compound & symmetry & theory & result \\
\hline
Ra$_2$CePdO$_6$ (radium cerium palladium oxide) & Fm$\bar{3}$m, #225 & HSE06 hybrid DFT & computed minimum direct energy gap 3.17 eV; computed energy gap including spin-orbit interaction 3.09 eV; computed spin-orbit-corrected direct band-gap energy 3.09 eV \\
Co-Ni-Cu compound CoNi$_8$Cu$_2$ & C2/m, #12 & r2SCAN meta-GGA & shear modulus 92.9 GPa; E 242 GPa; Poisson ratio (ν) 0.31; calculated density 9.26 g/cm^3; inverse volume compressibility 207 GPa; universal elastic anisotropy (A$_U$) 1.1 \\
Sr$_3$Cu$_2$Cd$_2$Sb$_4$ (strontium copper cadmium antimonide) & P$\bar{3}$m1, #164 & r2SCAN+rVV10 & 5p orbital population per Sb atom (occupied states) 4.7; occupied Sb 5p band center relative to the valence band maximum -2.78 eV \\
Mn-Ru-Al compound MnRuAl$_{12}$ & Amm2, #38 & r2SCAN meta-GGA & elastic tensor component C$_{11}$ 173 GPa; elastic tensor component C$_{12}$ 58.6 GPa; elastic tensor component C$_{13}$ 68.0 GPa; elastic tensor component C$_{22}$ 258 GPa; elastic tensor component C$_{23}$ 39.3 GPa; elastic tensor component C$_{33}$ 214 GPa \\